{"formula": "monolayer GaSe-type AlSe on a polar monolayer of CuInP2Se6", "case": "√3×√3 on 1×1 cells, rotated by 30°, the polar layer strained to fit, the polar layer's dipole away from GaSe-type AlSe, which lies on its side without the Cu", "xc": "rev-vdW-DF2", "remark": "not checked against measurements", "ΔV (vacuum above minus vacuum below) [V]": -0.254}
{"formula": "an α-In2Se3-type monolayer of GaInSeTe2 (Te-Ga-Se-In-Te from the bottom)", "case": "the polar form is the one with its fourfold metal below, in the reversed form with its fourfold metal above, on the polar form's lattice", "xc": "r²SCAN", "remark": "not checked against measurements; the reversed form is unstable", "ΔV (vacuum above minus vacuum below) [V]": 0.821}